DFT results

| Crystal | Symmetry | Functional | Result |
|---|---|---|---|
| Mg$_{2}$Rh$_{3}$Sb(21$\bar{3}$1) surface | R$\bar{3}$m, #166 | DFT-PBEsol | work function 4.05 eV |
| Na2SnGeBr6 | R3 | r²SCAN+rVV10 | net moment 0.00 μB/atom |